DFT results

gas-phase dissociation TeMeBr → TeBr + CH3 by PBE0-D3(BJ)//ωB97X-D3(BJ) (remark: not checked against measurements) → bond dissociation energy at 0 K 2.17 eV
gas-phase dissociation Al(vinyl)3 → Al(vinyl)2 + C2H3 by CCSD(T)//ωB97X-D3(BJ) (remark: not checked against measurements) → bond dissociation energy at 0 K 3.97 eV
reaction GeH₂(CO)(g) → GeH₂(g) + CO(g) by ωB97M-V//ωB97X-D3(BJ) (remark: not checked against measurements) → bond dissociation energy at 0 K 0.62 eV
the gas-phase dissociation HfCl3(NH2) → HfCl3 + NH2 by r²SCAN-D4//ωB97X-D3(BJ) (remark: not checked against measurements) → bond dissociation energy at 0 K 4.50 eV